Simulation summary

amorphous InGaZnO4, O atom (bonded to 1 In, 1 Ga and 2 Zn; 2.97 Å from the defect) at an O vacancy holding one H (charge -1; as H on metal; the missing O was bonded to 3 In and 1 Ga; nearest metals Ga at 1.5 Å, Zn at 1.9 Å, Ga at 2.2 Å, Zn at 3.2 Å and Ga at 3.3 Å)
functional: r2SCAN
remark: such values missed their lab check; a learned potential made the glass; metals trap two of the electrons, and in HSE06 such forms are almost never as stable as charge +1
C_Q(¹⁷O): -2.54 MHz
quadrupole asymmetry parameter η: 0.85